gas-phase ligand metathesis of allyl(cyclopentadienyl)nickel with BCl3 giving chloro(cyclopentadienyl)nickel and BCl2CH2CHCH2
functional: ωB97X-D3(BJ)
remark: spin-contaminated
transition-state entropy at 298 K and 1 bar (relative to the separated reactants, singlet path, step 1 of 2): -177.0 J/(mol K)
zero-point contribution to the transition-state enthalpy (relative to the separated reactants, singlet path, step 1 of 2): 1.2 kJ/mol

gas-phase ligand exchange W((CH3)3CN)2(N(CH3)2)2 + AlH3 → WH((CH3)3CN)2(N(CH3)2) + AlH2(N(CH3)2)
functional: ωB97X-D3(BJ) (ωB97X-V for some structures)
transition-state entropy at 298 K and 1 bar (relative to the separated reactants, singlet path, step 2 of 2): -199.6 J/(mol K)
zero-point contribution to the transition-state enthalpy (relative to the separated reactants, singlet path, step 2 of 2): 12.6 kJ/mol

bimolecular gas-phase insertion step GeH2 + WO2Cl2 → WO2(GeH2Cl)Cl
functional: ωB97X-D3(BJ)
transition-state entropy at 298 K and 1 bar (relative to the separated reactants, singlet path, step 2 of 2): -160.7 J/(mol K)
zero-point contribution to the transition-state enthalpy (relative to the separated reactants, singlet path, step 2 of 2): 13.4 kJ/mol

gas-phase protolysis Sc(acac)3 + HI → Sc(acac)2I + Hacac, Hacac: acetylacetone (enol), acac: acetylacetonate
functional: ωB97X-D3(BJ)
transition-state entropy at 298 K and 1 bar (relative to the separated reactants, singlet path, step 1 of 2): -160.6 J/(mol K)
zero-point contribution to the transition-state enthalpy (relative to the separated reactants, singlet path, step 1 of 2): 2.2 kJ/mol

the gas-phase ligand exchange Pt(acac)2 + BCl3 → Pt(acac)Cl + BCl2OC(CH3)(CHC(CH3)(O)), acac: acetylacetonate
functional: ωB97X-D3(BJ)
transition-state entropy at 298 K and 1 bar (relative to the separated reactants, singlet path, step 1 of 2): -171.7 J/(mol K)
zero-point contribution to the transition-state enthalpy (relative to the separated reactants, singlet path, step 1 of 2): 2.2 kJ/mol

the gas-phase silylation Ti(N(CH3)2)4 + SiH2Cl2 → Ti(N(CH3)2)3(SiHCl2) + HN(CH3)2
functional: ωB97X-D3(BJ)
transition-state entropy at 298 K and 1 bar (relative to the separated reactants, singlet path, step 1 of 2): -178.7 J/(mol K)
zero-point contribution to the transition-state enthalpy (relative to the separated reactants, singlet path, step 1 of 2): 0.1 kJ/mol

gas-phase oxidative addition of N2H4 to RuCl4 to form Ru(NH2)2Cl4
functional: ωB97X-D3(BJ) (ωB97X-V for some structures)
remark: a ground state's spin is unsure; spin-contaminated
transition-state entropy at 298 K and 1 bar (relative to the separated reactants, singlet path, step 1 of 2): -165.2 J/(mol K)
zero-point contribution to the transition-state enthalpy (relative to the separated reactants, singlet path, step 1 of 2): 8.7 kJ/mol

the gas-phase ligand exchange MoH(O)2Br + AlH3 → MoH2(O)2 + AlH2Br
functional: ωB97X-D3(BJ)
transition-state entropy at 298 K and 1 bar (relative to the separated reactants, singlet path, step 2 of 2): -151.4 J/(mol K)
zero-point contribution to the transition-state enthalpy (relative to the separated reactants, singlet path, step 2 of 2): 12.8 kJ/mol

gas-phase ligand exchange Ni(CH2CHCH2)Cp + SiF4 → NiCpF + SiF3CH2CHCH2
functional: ωB97X-D3(BJ)
remark: spin-contaminated
transition-state entropy at 298 K and 1 bar (relative to the separated reactants, singlet path, step 2 of 2): -151.4 J/(mol K)
zero-point contribution to the transition-state enthalpy (relative to the separated reactants, singlet path, step 2 of 2): 0.4 kJ/mol

the gas-phase protolysis Rh(hfac)(CO)2 + N2H4 → Rh(NH2NH)(CO)2 + Hhfac, Hhfac: hexafluoroacetylacetone (enol), hfac: hexafluoroacetylacetonate
functional: ωB97X-D3(BJ)
transition-state entropy at 298 K and 1 bar (relative to the separated reactants, singlet path, step 1 of 2): -169.0 J/(mol K)
zero-point contribution to the transition-state enthalpy (relative to the separated reactants, singlet path, step 1 of 2): 4.5 kJ/mol

exchange reaction Rh(CH2CHCH2)(CO)2(g) + GeH4(g) → RhH(CO)2(g) + GeH3CH2CHCH2(g)
functional: ωB97X-D3(BJ)
transition-state entropy at 298 K and 1 bar (relative to the separated reactants, singlet path, step 2 of 2): -155.2 J/(mol K)
zero-point contribution to the transition-state enthalpy (relative to the separated reactants, singlet path, step 2 of 2): 8.1 kJ/mol

gas-phase oxidative addition of GeH4 to RhCl3 to form RhH(GeH3)Cl3
functional: ωB97X-D3(BJ)
remark: a ground state's spin is unsure
transition-state entropy at 298 K and 1 bar (relative to the separated reactants, singlet path): -149.9 J/(mol K)
zero-point contribution to the transition-state enthalpy (relative to the separated reactants, singlet path): 8.3 kJ/mol